DFT results

| Compound | Symmetry | Case | Theory | Remark | Top optical phonon [cm⁻¹] |
|---|---|---|---|---|---|
| Br₃Cl₂In₂Tl₃ | Cm | (001) in-plane biaxial strain of +2.4%, no out-of-plane cell relaxation | r2SCAN | without LO-TO splitting | 112 |